With DFT-r2SCAN, we obtain for an As-on-Si substitution (As(Si)) in Al2CaSi2 (space group P63/mmc, No. 194) (1 in every 12 substituted) a DOS near EF (about ±0.4 eV) of 0.143 states/eV per atom. With DFT-PBEsol, we obtain for Ga2SrZn3 (space group P6/mmm, No. 191) a DOS near EF (about ±0.4 eV) of 0.344 states/eV per atom. With DFT-HSE06, we obtain for a neutral Ge-on-Pd antisite in IrPdGe2 (space group Pmn21) (32-atom cell) a DOS near EF (about ±0.4 eV) of 0.187 states/eV per atom. Calculations on AuGaOY4 (space group P21/m, No. 11) with SCAN+rVV10 yield a DOS near EF (about ±0.4 eV) of 0.378 states/eV per atom. With HSEsol, we obtain for GaGe3Pd4Y2 (space group C222, No. 21) a DOS near EF (about ±0.4 eV) of 0.383 states/eV per atom. With r2SCAN+SOC, we obtain for neutral Pt on the Hf site (Pt(Hf)) in BiHf2Pt9 (space group P4/mmm, No. 123) (24-site supercell) a DOS near EF (about ±0.4 eV) of 0.566 states/eV per atom. With DFT-HSE06, we obtain for a neutral Zr vacancy (4-fold site) in Zr4CuN2 (space group P21/m) (28-atom cell) a DOS near EF (about ±0.4 eV) of 0.416 states/eV per atom. Calculations on Si substituting for Ga (5-fold site) in La2ZnGa3Al4 (space group P-4m2) (1 in 12) with r2SCAN+SOC yield a DOS near EF (about ±0.4 eV) of 0.374 states/eV per atom.